## W(110) (bare) against a-Si3N4 terminated by NH2 at 4.3 per nm² and NH at 4.3 per nm², initial uptake of HfCl4 after the inhibitor tris(dimethylamino)(methyl)silane (100 Pa; a layer with a one-molecule gap in each cell wherever it stays), p_precursor = 10 Pa
transition-state theory on rev-vdW-DF2//r2SCAN+rVV10 (no better than guessing on published processes) results
remark: this method missed its lab check on sticking probabilities; first steps on ideal surfaces, not a film's selectivity; one patch of a glass that a learned potential made; the slab has a lower form; this approach missed its lab check on selectivity; uptake on Si3N4 may be too high; uptake on W(110) may be too high
log10 of the ratio of the uptake rate on W(110) to that on Si3N4 at 150 °C: 0.0
log10 of the ratio of the uptake rate on W(110) to that on Si3N4 at 250 °C: 0.0
log10 of the ratio of the uptake rate on W(110) to that on Si3N4 at 350 °C: 0.0